## stannite-type Cu₂ZnGeTe₄
PET-OMAD-S (machine-learned potential) results
ΔEf: -0.13 eV/atom

## Y2Ni4AlSi3 [P-4m2]
r²SCAN results
ΔEf: -0.85 eV/atom

## Co₂NiIn [P4/mmm, tetragonal]
PBEsol results
ΔEf: 0.15 eV/atom

## AuAg [P4/nmm, tetragonal]
PET-MAD-S 1.6 (machine-learned potential) results
ΔEf: 0.00 eV/atom
experiment: Ag0.5Au0.5 (alloy, Fm-3m): formation enthalpy = -0.95 kcal/mol (solid solution)